Calculated properties

[DFT (LDA)] BaSrZr2O6 (Pmn21) (remark: doubtful: it includes the strain energy of another functional's geometry): energy of mixing ΔE_mix (reference states: SrZrO3 and BaZrO3, both in space group Pnma) = 12.29 meV atom⁻¹